crystal; system; theory; remark; core-level C 1s binding energy (from the Fermi level, calibrated to one measured line) [eV]
bare (110)-oriented tungsten surface; "C atom (in C2H4; bonded to 2 H and C, and to 3 W of the surface) of the adsorbed product of the step Et* → CH2=CH2* + H* (earlier: Et is adsorbed alone), adsorbed at an areal density of 0.88/nm²"; RPBE ΔSCF on r2SCAN+rVV10 geometries; "its lab check passed, but had no case like this; the product may have lower forms"; 284.66